Compound & System & Method & Remark & Quadrupole coupling C_Q of ⁶⁷Zn [MHz] \\
\hline
amorphous Ga-Zn mixed oxide with a molar Ga-to-Zn ratio of 1:5 & Zn atom (bonded to 4 O at 1.95 to 1.99 Å), defect-free quenched configuration #3 & HSE06 on r2SCAN geometries & such values missed their lab check; a learned potential made the glass & 7.4 \\